Calculated properties

Crystal	Space group	System	Method	Remark	Substitution energy E_sub [eV]
Ba3Ga2Si4	C2/m	Sn_Ga, 1 out of 6	BEEF-vdW	doubtful: it includes the strain energy of another functional's geometry	0.46